{"compound": "ordered Sr3Sn0.5Si0.5O", "space_group": "#225", "method": "optPBE-vdW", "Debye temperature from elastic wave velocities [K]": 324.1}
{"compound": "Ag2ZnSiSe4", "space_group": "Pmn21", "method": "rev-vdW-DF2", "computed bandgap [eV]": 0.4}
{"compound": "Sn2Si5Ge", "space_group": "Pm", "method": "PET-OMat-S (machine-learned potential)", "longitudinal wave speed cL in a polycrystal [km s⁻¹]": 5.645, "transverse wave speed cT in a polycrystalline solid [km s⁻¹]": 3.340, "Debye temperature from elastic wave velocities [K]": 380.4}
{"compound": "Eu2CdBi2", "space_group": "Cmc21", "method": "PET-OMat-S (machine-learned potential)", "bulk modulus B [GPa]": 28}